At the DFT (PBEsol) level, PbTaNbO6 [Cm] shows an electron band mass of 1.07 m_e.

According to hybrid DFT (HSE06), Cu2CdSnSSe3 [Cm] has an electron band mass of 0.10 m_e.

At the DFT (PBEsol) level, Ba6In4AsP7 [P1] shows an electron band mass of 0.31 m_e.

According to DFT (LDA), Ba3SiSe2S2O [Cm] (remark: doubtful) has an electron band mass of 0.70 m_e.

According to DFT (PBEsol), Fr2NbSeI3Cl2 [Cm] has an electron band mass of 1.00 m_e.

At the DFT (LDA) level, TlHSe [P-1] (remark: doubtful: it relaxed to a cell whose proportions differ from the given one's by over 8%) shows an electron band mass of 0.21 m_e.

According to DFT (LDA), InGaTe5 [Cmc21] has an electron band mass of 0.19 m_e.

At the mBEEF level, Cs2CdO2 [I4/mmm] shows an electron band mass of 0.69 m_e.

According to DFT (LDA), ordered Na0.5Rb0.5O [Imm2] has an electron band mass of 0.67 m_e.

At the DFT (r2SCAN) level, Ba4MgSe5 [R-3m] shows an electron band mass of 0.45 m_e.

At the SG4 level, Rb3AuBr2 [Immm] (remark: doubtful) shows an electron band mass of 0.64 m_e.

At the DFT (PBEsol) level, SrAlGaS4 [I222] shows an electron band mass of 0.43 m_e.

At the PBEsol+U level, MgZnSi2As4 [Pc] (remark: doubtful) shows an electron band mass of 0.13 m_e.

At the DFT (r2SCAN) level, In2Al3As2Sb3 [Imm2] shows an electron band mass of 0.09 m_e.

According to TASK, MgAl2Se4 [Fd-3m] has an electron band mass of 0.37 m_e.

According to TASK, RbCsI2Se6 [Pm] has an electron band mass of 0.42 m_e.

At the DFT (PBEsol) level, TiSn2C3 [P63mc] shows an electron band mass of 0.77 m_e.

At the DFT (r2SCAN) level, CaLa2O4 [Fd-3m] shows an electron band mass of 0.89 m_e.

According to hybrid DFT (HSE06), LiIrS2 [P-3m1] has an electron band mass of 0.54 m_e.

According to PBEsol+D3, ordered Sr3As1.5P0.5 [Cm] has an electron band mass of 0.43 m_e.

At the DFT (r2SCAN) level, Mg2ZnSe2Te [I-4m2] shows an electron band mass of 0.19 m_e.

According to DFT (r2SCAN), CdHfN2 [R-3m] has an electron band mass of 0.23 m_e.

According to DFT (r2SCAN), CsSnSbBr6 [P312] has an electron band mass of 0.73 m_e.

At the DFT (r2SCAN) level, K2PbCl6 [P-3m1] shows an electron band mass of 0.53 m_e.

At the HSE06+D3(BJ) level, ScAlSb2S6 [R3m] shows an electron band mass of 0.56 m_e.

At the hybrid DFT (HSE06) level, Ca2CdZn2Te5 [I-4m2] shows an electron band mass of 0.18 m_e.

At the PBEsol+D3(BJ) level, InGa3Te3S [P3m1] shows an electron band mass of 0.11 m_e.

According to hybrid DFT (HSE06), PbGe2Te3 [Cm] has an electron band mass of 0.19 m_e.

According to HLE16, Sr6Se3TeS2 [C2/m] (remark: doubtful) has an electron band mass of 0.53 m_e.

At the DFT (LDA) level, CaHgBr2 [R-3m] shows an electron band mass of 0.95 m_e.

At the DFT (r2SCAN) level, Ba2SrB2O6 [R-3m] shows an electron band mass of 0.56 m_e.

According to TASK, ordered Sn0.5Si0.5S2 [I-4] has an electron band mass of 1.24 m_e.